Simulation summary

Calculations on amorphous Hf76Al24 oxynitride with 50% N with r2SCAN+rVV10 (remark: a learned potential made the glass) yield a mean Born charge (Al) of 2.90 e, a mean Born charge (Hf) of 4.80 e, a mean Born charge (N) of -3.19 e and a mean Born charge (O) of -2.61 e.

With r2SCAN with HSE06's shift, we obtain for amorphous bismuth tellurium oxide (Bi0.28Te0.72O1.86) (remark: a learned potential made the glass) a calculated Tauc gap of 3.494 eV and a refractive index at 633 nm of 2.197.

With r2SCAN+rVV10, we obtain for amorphous Si75Ti25 oxide (remark: a learned potential made the glass) a harmonic heat capacity (100 K) of 0.267 J/(g K), a harmonic heat capacity (150 K) of 0.411 J/(g K), a harmonic heat capacity (200 K) of 0.531 J/(g K), a harmonic heat capacity (250 K) of 0.631 J/(g K), a harmonic heat capacity (300 K) of 0.714 J/(g K) and a harmonic heat capacity (400 K) of 0.838 J/(g K).

Calculations on amorphous Te-S-Si-Ge (35 at.% S, 15 at.% Si and 5 at.% Ge, balance Te) with r2SCAN+rVV10 (remark: a learned potential made the glass; the alloy has partly unmixed; this method failed its lab check; its conductivities tend to be low) yield a Allen-Feldman thermal conductivity at 300 K of 0.129 W/(m K) and a thermal diffusivity at 300 K of 0.113 mm²/s.

With r2SCAN+rVV10, we obtain for amorphous Sb28Ge21Si6Te45 (remark: a learned potential made the glass) a density of 5.534 g/cm³, a Young's modulus of 25.373 GPa, a mean coordination of 2.893, a mean bond length of 2.740 Å and a formation energy of 0.055 eV/atom.

With r2SCAN+rVV10, we obtain for amorphous titanium bismuth niobium oxide (Ti0.51Bi0.4Nb0.09O1.845) (remark: a learned potential made the glass) an electronic dielectric constant of 5.54 and a static dielectric constant of 37.9.

Calculations on amorphous Se-Ge-Ga (11 at.% Ge and 8 at.% Ga, balance Se) with r2SCAN+rVV10 (remark: a learned potential made the glass; this method failed its lab check; its conductivities tend to be low) yield a Allen-Feldman thermal conductivity (600 K) of 0.139 W/(m K).

Calculations on amorphous In13Ge10Se61Te16 with r2SCAN+rVV10 (remark: a learned potential made the glass) yield a harmonic heat capacity (100 K) of 0.202 J/(g K), a harmonic heat capacity (150 K) of 0.235 J/(g K), a harmonic heat capacity (200 K) of 0.250 J/(g K), a harmonic heat capacity (250 K) of 0.259 J/(g K), a harmonic heat capacity (300 K) of 0.263 J/(g K) and a harmonic heat capacity (400 K) of 0.268 J/(g K).